Computed values

| crystal | symmetry | system | functional | remark | result |
|---|---|---|---|---|---|
| SnZnS2 | - | In_Sn center in a sheet, 11.1% In | WC | - | net spin moment of the cell 0.992 μB; largest spin moment on one atom 0.130 μB |
| CdI2-type HfS2 | - | Lu_Hf center, under +3% of biaxial strain in the (0001) plane, 1 in 9 | HSE06 | doubtful | net spin moment of the cell 1 μB |
| rhombohedral TiSi3C4 | R3m, No. 160 | H_i^× center, 32-atom cell | PBEsol | doubtful: the moment doesn't fit the electron count, so bands are partly filled on this k-mesh | net spin moment of the cell 0.868 μB; largest spin moment on one atom 0.123 μB |
| Ba2SnTiO6 | Amm2 | neutral Ba vacancy, 30-atom cell | PBE+rVV10L+U | doubtful: the moment doesn't fit the electron count, so bands are partly filled on this k-mesh | net spin moment of the cell 1.759 μB; largest spin moment on one atom 0.141 μB |
| rhombohedral ordered Ga0.5Al0.5P | R3m, No. 160 | V_P^× center (next to 3 Al and 1 Ga), 28-atom cell | PBE | - | net spin moment of the cell 0.999 μB; largest spin moment on one atom 0.192 μB |
| tetragonal In2GaAlN4 | I-4, No. 82 | Pb_In center (site 1 of 2), 1 in 8 | PBE+D3 | doubtful | net spin moment of the cell 0.102 μB; largest spin moment on one atom 0.017 μB |
| triclinic MgGeO3 | P1, No. 1 | V_Mg^× center (6-fold site), 30-atom cell | AM05 | - | net spin moment of the cell 2.001 μB; largest spin moment on one atom 0.734 μB |
| tetragonal ordered InP0.5As0.5 | P-4m2, No. 115 | V_In^× center, 32-atom cell | PBE | doubtful: the moment doesn't fit the electron count, so bands are partly filled on this k-mesh | net spin moment of the cell 1.889 μB; largest spin moment on one atom 0.160 μB |
| rhombohedral ScZnAlO4 | R3m, No. 160 | Cu_Zn center, under -3% of biaxial strain in the (0001) plane (on the ordered crystal's own axes), 1 in 4 | PBEsol | - | net spin moment of the cell 1 μB; largest spin moment on one atom 0.560 μB |
| trigonal ordered GaSe0.75S0.25 | P3m1, No. 156 | C_Ga center (site 4 of 4), under +2% of biaxial strain in the (0001) plane, 1 in 16 | PBE+D3(BJ) | doubtful: the moment doesn't fit the electron count, so bands are partly filled on this k-mesh | net spin moment of the cell 0.556 μB; largest spin moment on one atom 0.060 μB |
| β-Si3N4 | P6_3/m, No. 176 | C_N center (site 1 of 2), 1 in 16 | PBE | - | net spin moment of the cell 1 μB; largest spin moment on one atom 0.760 μB |
| orthorhombic Nb2O5 | Pbam, No. 55 | Sn_Nb center, 1 in 8 | PBEsol | doubtful: the cell isn't fully relaxed | net spin moment of the cell 1 μB; largest spin moment on one atom 0.225 μB |